Calculated properties

formula & case & functional & remark & triplet-to-singlet electronic energy change [eV] \\
\hline
gaseous Ir(CO)⁺ & triplet, cation of: carbonyliridium & PBE0-D3(BJ)//ωB97X-D3(BJ) & the singlet is spin-contaminated, so the true gap is probably about twice this & 0.22 \\
gaseous TiCl⁻ & triplet, anion of: titanium monochloride & B2GP-PLYP-D3(BJ)//ωB97X-D3(BJ) & the singlet is spin-contaminated, so the true gap is probably about twice this & 0.52 \\
gaseous TaBr2⁻ & triplet, anion of: tantalum dibromide & r²SCAN-D4//ωB97X-D3(BJ) & the singlet is spin-contaminated, so the true gap is probably about twice this; a ground state's spin is unsure & -0.07 \\
gaseous PtOBr2 & name: dibromooxoplatinum & B2GP-PLYP-D3(BJ)//ωB97X-D3(BJ) & the singlet is spin-contaminated, so the true gap may differ much; a ground state's spin is unsure & -0.18 \\